bare W(110) surface, reaction Ta(NMe2)5 → Ta(NMe2)4* + NMe2* (Ta(NMe2)5 = pentakis(dimethylamido)tantalum) at a full inhibitor layer of aniline (bound by aniline → C6H6N* + ½ H2; 2.0 per nm²), less one molecule per cell,, simulation cell cross-section 1.48 nm²; r²SCAN+rVV10 (remark: not checked against measurements; a product has no bond to the surface, and might desorb); final-state energy with products adsorbed, relative to reactants at infinite separation -1.27 eV
SF4 adsorbate on the (101) surface of α-cristobalite SiO2 bearing 2.4 Me3SiO– and 2.4 OH groups per nm², coverage 0.61 per nm², reacted: split into CH3SF3 (with CH3 from the surface, unbound) and F (on Si), 1 S-F bond opened; ωB97M-V//r²SCAN+rVV10 (remark: not checked against measurements; one of several forms of this termination; other products may be lower); reactive adsorption energy from the gas (negative if exothermic) -2.51 eV
Mn(CO)⁻ + H dissociation channel of isolated MnH(CO)⁻; ωB97M-V//ωB97X-D3(BJ) (remark: not checked against measurements; spin-contaminated); energy of dissociation at 0 K 2.75 eV
gaseous In(allyl)Me, name: (allyl)(methyl)indium; B2GP-PLYP-D3(BJ)//ωB97X-D3(BJ) (remark: not checked against measurements; a structure keeps a stray imaginary mode); EA (adiabatic) 1.63 eV; vertical detachment energy of the anion 2.12 eV